DFT (r2SCAN) gives CaAuZnSi2 (I-4m2, No. 119) a mean interband ε2 from 800 to 2500 nm of 12. r²SCAN+rVV10 gives La4GeSbS2 (P2/m, No. 10) a mean interband ε2 from 800 to 2500 nm of 5.6. DFT (r2SCAN) gives La2Re3B7 (Pcca, No. 54) a mean interband ε2 from 800 to 2500 nm of 28. DFT (r2SCAN) predicts that Hf3GeN (Cmcm, No. 63) has a mean interband ε2 from 800 to 2500 nm of 30. DFT (r2SCAN) predicts that Cu2Au4Ga (I4/mmm, No. 139) has a mean interband ε2 from 800 to 2500 nm of 39. DFT (r2SCAN) gives Zr2Zn2Sn (Cmmm, No. 65) a mean interband ε2 from 800 to 2500 nm of 32. DFT (r2SCAN) gives La5Si3C (P6_3/mcm, No. 193) a mean interband ε2 from 800 to 2500 nm of 22. DFT (r2SCAN) predicts that La3Pd2Pt (Cmmm) has a mean interband ε2 from 800 to 2500 nm of 9.6. DFT (r2SCAN) predicts that Sc3Pd4Ge4 (Immm, No. 71) has a mean interband ε2 from 800 to 2500 nm of 21. DFT (r2SCAN) predicts that Zr6PdAs2 (P-62m) has a mean interband ε2 from 800 to 2500 nm of 36. DFT (r2SCAN) gives MgAu5Al (P4/mmm, No. 123) a mean interband ε2 from 800 to 2500 nm of 43. DFT (r2SCAN) predicts that Sc6BiAs2Te3 (C2/m, No. 12) has a mean interband ε2 from 800 to 2500 nm of 15. DFT (r2SCAN) gives Cu2Au4Zn3 (C2/m, No. 12) a mean interband ε2 from 800 to 2500 nm of 37. DFT (r2SCAN) gives BaZn2InSn (P4/nmm, No. 129) a mean interband ε2 from 800 to 2500 nm of 18. DFT (r2SCAN) gives Ca2YGa4 (Immm, No. 71) a mean interband ε2 from 800 to 2500 nm of 20. DFT (r2SCAN) predicts that Ta6Rh5Ir (Immm, No. 71) has a mean interband ε2 from 800 to 2500 nm of 20. DFT (r2SCAN) predicts that LaAgAl6 (P4/mmm, No. 123) has a mean interband ε2 from 800 to 2500 nm of 39. DFT (r2SCAN) predicts that Ag8In (I4/mmm, No. 139) has a mean interband ε2 from 800 to 2500 nm of 27. DFT (r2SCAN) gives TiPd4Au4 (I4/mmm, No. 139) a mean interband ε2 from 800 to 2500 nm of 46. DFT (r2SCAN) gives Hf3Se4 (P6_3/m, No. 176) a mean interband ε2 from 800 to 2500 nm of 25. DFT (r2SCAN) predicts that Mg2TiRh4Sn (P4/mmm) has a mean interband ε2 from 800 to 2500 nm of 25. DFT (r2SCAN) gives Pd4Ag3Zn2 (C2/m, No. 12) a mean interband ε2 from 800 to 2500 nm of 19. DFT (r2SCAN) predicts that VFeNi2 (P4/mmm, No. 123) has a mean interband ε2 from 800 to 2500 nm of 41. DFT (r2SCAN) predicts that Ca2AgGe2 (P4/mbm, No. 127) has a mean interband ε2 from 800 to 2500 nm of 20.